First-principles data

We ran DFT (r2SCAN) on interstitial tungsten diffusion in wurtzite beryllium oxide (path: the lowest for long-range travel within one plane, charge +2) (remark: a rival form or path lies close; the supercell may bias an open shell's anisotropy; it may have changed its form; not checked against measurements) and found that its hopping barrier for (001) biaxial strain of +2% is 1.623 eV and its diffusion barrier for the most favourable orientation under uniaxial [100] loading, strain +1% is 1.584 eV.